{"formula": "RhSn4 intermetallic", "sg": "I4_1/acd", "case": "(001) face, 11.6 Å film", "xc": "vdW-DF3-opt2", "work function [eV]": 4.56}
{"formula": "CaAuZn3 intermetallic", "sg": "C2/c", "case": "neutral vacancy on the gold sublattice, 30-atom cell", "xc": "SG4", "density of states within about 0.4 eV of the Fermi level [states/eV per atom]": 0.452}